Within DFT-PBEsol, ScGa3O6 (space group #164) (keeping the ScIn3O6 lattice) (remark: doubtful) is found to have a directionally averaged hole effective mass (harmonic mean) of 1.772 mₑ. Within DFT-PBEsol, Ba2SrHf3O9 (space group #164) (remark: doubtful) is found to have a directionally averaged hole effective mass (harmonic mean) of 1.112 mₑ. Li2Sr6SbAsO12 (space group #148) (under biaxial strain of -0.8% in the (11-20) plane) was studied in r²SCAN+SOC (remark: doubtful), where its directionally averaged hole effective mass (harmonic mean) equals 2.069 mₑ. Within DFT-PBEsol, a 2D slab of CuAlTe2 (remark: doubtful) is found to have a directionally averaged hole effective mass (harmonic mean) of 0.358 mₑ. Within DFT-PBEsol, KGeI3 (space group #221) (remark: doubtful: the gap is so narrow that the bands may be inverted) is found to have a directionally averaged hole effective mass (harmonic mean) of 0.026 mₑ. MgBiSbSe4 (space group #12) (uniaxial strain ε = +1% along [100]) was studied in DFT-PBE (remark: doubtful: the differences between the cells may be largely numerical noise or rounding), where its directionally averaged hole effective mass (harmonic mean) equals 0.983 mₑ. Within DFT-PBE, a sheet of InSe (+4.8% biaxial strain in its plane) (remark: doubtful) is found to have a directionally averaged hole effective mass (harmonic mean) of 1.849 mₑ. Within DFT-PBEsol, CeOSe (space group F-43m) is found to have a directionally averaged hole effective mass (harmonic mean) of 1.249 mₑ. Within DFT-PBE, Lu2TaNbO8 (space group C2) is found to have a directionally averaged hole effective mass (harmonic mean) of 1.769 mₑ. Ti3GeO8 (space group C2) was studied in DFT-PBEsol (remark: doubtful), where its directionally averaged hole effective mass (harmonic mean) equals 1.591 mₑ. Na3HF2 (space group C2/m) (+1.6% uniaxial strain along [100]) was studied in DFT-PBE (remark: doubtful), where its directionally averaged hole effective mass (harmonic mean) equals 3.216 mₑ. Within DFT (LDA), CdPO3 (space group #146) (uniaxial strain ε = -1.2% along [0001]) (remark: doubtful) is found to have a directionally averaged hole effective mass (harmonic mean) of 5.001 mₑ. GeBi2S2Te2 (space group #8) was studied in DFT-PBEsol (remark: doubtful: the gap is so narrow that the bands may be inverted), where its directionally averaged hole effective mass (harmonic mean) equals 0.157 mₑ. Hf3Si3N8 (space group P-6) (on the lattice of Ge3Si3N8) was studied in DFT-PBE, where its directionally averaged hole effective mass (harmonic mean) equals 0.756 mₑ. Ga4TeSe3 (space group #156) (uniaxial strain ε = -0.5% along [0001]) was studied in r²SCAN+D3(BJ), where its directionally averaged hole effective mass (harmonic mean) equals 0.207 mₑ. Within DFT-PBE, HfZrGeO6 (space group #156) is found to have a directionally averaged hole effective mass (harmonic mean) of 0.991 mₑ.